First-principles data

r2SCAN+rVV10//rev-vdW-DF2 run on PtI2 on the Si-terminated PtSi(011) surface (axes b < a < c) (remark: the same calculation in rev-vdW-DF2 missed its lab check on binding energies) finished: harmonic-oscillator adsorption free energy at 10 Pa, 200 °C = -3.67 eV, harmonic-oscillator adsorption free energy at 10 Pa, 300 °C = -3.40 eV, harmonic-oscillator adsorption free energy at 10 Pa, 400 °C = -3.13 eV
RPBE-D3//r2SCAN+rVV10 run on XeF2-adsorbed hydroxylated anatase TiO2 (001) surface, 4.7 terminal OH groups/nm², undissociated, 0.78 molecules/nm² (remark: not checked against measurements; the real surface's reconstruction is left out; at best metastable, as a reacted form is lower in r2SCAN+rVV10) finished: energy of adsorption, negative when adsorption is favorable = -0.33 eV
r2SCAN+rVV10 run on Ru(0001) precovered with one monolayer of H in threefold fcc hollows, H2 adsorbed, 1.01 nm² of surface per supercell finished: change in the cell's dipole moment on adsorption (positive if its positive end points outward) = 0.00 e Å, change in work function upon adsorption = 0.00 eV, zero-point energy (ZPE) contribution to the adsorption energy = 0.02 eV, harmonic adsorption entropy at 250 °C and 1 bar = -43 J/(mol K)
RPBE on rescaled r2SCAN geometries run on cubic ruthenium aluminide (RuAl) [Pm-3m, #221], suspended (110)-oriented film, 1.48 nm in thickness,, 7-atomic-layer film with current flowing along [001] at 300 K (remark: not checked against measurements; functionals differ widely on its moments) finished: ballistic conductance per unit width G/W = 20.7 G₀/nm, ballistic electrical conductance divided by cross-section area = 1.07 ×10¹⁵ S/m², specific ballistic conductance (G/A) divided by its bulk value = 0.866, (σ/τ)/(σ/τ)_bulk at equal constant τ = 0.685
rev-vdW-DF2 run on CHCHCH(ads) → C2H2(ads) + CH(ads) on mixed-terminated (Al/Ir) IrAl(110) (remark: this method missed its lab check; a much lower path may exist) finished: barrier height from the adsorbed reactant to the transition state = 1.34 eV
r2SCAN ΔSCF run on reduced-density amorphous InGaZnO4 (ρ = 5.53 g cm⁻³), O atom (neighbours Ga at 1.85 Å (which has 4 O), Ga at 1.88 Å (4 O), In at 2.11 Å (5 O); 2.6 Å from the defect) at an O vacancy holding one H (charge -1; as H on metal; the missing O was bonded to 2 In and 1 Ga; nearest metals Ga at 2.0 Å, In at 2.6 Å, In at 2.9 Å, Ga at 2.9 Å and Zn at 3.3 Å) (remark: not checked against measurements; a learned potential made the glass; metals trap two of the electrons, and in HSE06 such forms are almost never as stable as charge +1; without the cell's charged background, about 0.2 eV higher per unit of positive charge) finished: ΔEB(O 1s) with respect to the pristine-film O average = 0.23 eV
r2SCAN+rVV10 run on clean Cu(111), Ru atom (in O3Ru; bonded to 3 O, and to 2 Cu of the surface) of the adsorbed product of the step RuO4 → RuO3* + O*, θ = 1.14 nm⁻² (remark: the product may have lower forms) finished: shortest Ru–O bond length = 1.66 angstrom, distance from Ru to its farthest bonded O neighbor = 1.91 angstrom, d_min(Ru_ads–Cu_surf) = 2.50 angstrom, max. Ru-Cu bond length (adsorbate-substrate) = 2.56 angstrom, perpendicular height above the outermost heavy atom of the adsorbate-free substrate = 2.1 angstrom
r2SCAN+rVV10 run on amorphous Si3N4 with 4.3 NH2 and 4.3 NH per nm², reaction NH2* + aniline → NHPh* + NH3 (surface group's replacement), 1.16 nm² cell (remark: one patch of a glass that a learned potential made) finished: vacuum-aligned highest occupied eigenvalue of the initial slab = -4.52 eV, E_LUMO − E_vac of the slab before reaction = -0.78 eV
HSE06 ΔSCF on r2SCAN geometries run on amorphous In-Ga-Zn oxide (In:Ga:Zn = 1:4:1), O atom (neighbours Ga at 1.85 Å (which has 4 O), Ga at 1.87 Å (4 O), Zn at 1.97 Å (5 O); 2.51 Å from the defect) at interstitial H (charge -1; as H on metal; nearest metals Ga at 1.6 Å, Zn at 2.5 Å, Ga at 2.7 Å, In at 2.9 Å and In at 3.3 Å) (remark: not checked against measurements; a learned potential made the glass; usually not the lowest form at this charge; without the cell's charged background, about 0.2 eV higher per unit of positive charge) finished: ΔEB(O 1s) with respect to the pristine-film O average = 0.28 eV
LAK + Boltzmann transport with a constant mean free path run on rhombohedral zirconium aluminum carbide (Zr3Al4C6) [R-3m, #166], at the r2SCAN equilibrium geometry (remark: the same calculation in r2SCAN missed its lab check; may not be converged; so anisotropic that a polycrystal's value can lie far from the mean) finished: apparent carrier conc. n_Hall at 295 K (from magnitude of avg. RH) = 0.593 ×10²² cm⁻³, Hall mobility per nanometre of carrier mean free path (T = 295 K) = 2.63 cm² V⁻¹ s⁻¹
r2SCAN+rVV10 run on Bi-doped rutile TiO2 with 1 Bi replacing Ti and 1 interstitial H per 8 formula units, space group P1, fully optimized lattice, most stable atomic arrangement found (remark: not checked against measurements) finished: average Ti–ligand bond length = 1.932 angstrom, d_min of Ti bonds = 1.830 angstrom, effective CN of Ti atoms = 5.3, greatest distance of any Ti atom from its ideal site = 0.34 angstrom, average Bi–ligand bond length = 2.275 angstrom, d_min of Bi bonds = 2.251 angstrom
r2SCAN+rVV10//rev-vdW-DF2 run on reaction of adsorbed Al(N(CH3)2)3 with adsorbed ScCl3 to give adsorbed Al(N(CH3)2)3Cl and ScCl2 on the Al/Sc-terminated (111) surface of Al3Sc (remark: this method puts whole depositions too far uphill) finished: ΔE of reaction with adsorbates at infinite separation = 0.65 eV